HSE06 predicts that interstitial Mg in 1T-HfS2 in P-3m1 has a shortest Mg–S separation, defect charge +2 of 2.56 Å.
HSE06 predicts that Mg on Mo's site in 3R-MoS2 in R3m has a shortest Mg–S separation, defect charge -3 of 2.47 Å and an off-center displacement of Mg (charge state -3) of 0.01 Å.